[the study of adsorption in HSE06+D4 (starting from r2SCAN+rVV10's structures)] Nb6I13F (Aea2), (010) surface, slab: large: E_ads of CO (HSE06+D4) = -0.88 eV
[the study of adsorption in HSE06+D4 (starting from r2SCAN+rVV10's structures)] (11-20) hexagonal Zn2Mo3O8 surface (P63mc), slab: large: E_ads of CO (HSE06+D4) = -0.71 eV
[the study of adsorption in HSE06+D4 (starting from r2SCAN's structures)] Nb3Sn2C2 (R-3m), (0001) surface: E_ads of CO (HSE06+D4) = -0.14 eV
[the study of adsorption in HSE06+D4 (starting from r2SCAN+rVV10's structures)] (1 0 0) LT-TiPtGe surface, slab: large: E_ads of CO (HSE06+D4) = -2.15 eV
[the study of adsorption in HSE06+D4 (starting from r2SCAN's structures)] (0 1 0) orthorhombic Li2GaRhTi2O8 surface (P212121): E_ads of CO (HSE06+D4) = -1.80 eV, E_ads of NH3 (HSE06+D4) = -1.69 eV, ΔE_ad(CO) − ΔE_ad(NH3) from D4-corrected HSE06 = -0.11 eV
[the study of adsorption in HSE06+D4 (starting from r2SCAN's structures)] (1 1 0) tetragonal ZnBeTe2 surface (I-42d), slab: large: E_ads of CO (HSE06+D4) = -0.86 eV
[the study of adsorption in HSE06+D4 (starting from r2SCAN's structures)] (1 1 0) tetragonal Mg2MnO4 surface (P4122), slab: large: E_ads of CO (HSE06+D4) = -0.39 eV
[the study of adsorption in HSE06+D4 (starting from r2SCAN's structures)] BiCuO2 (P21/m), (100) surface, slab: large: E_ads of CO (HSE06+D4) = -1.06 eV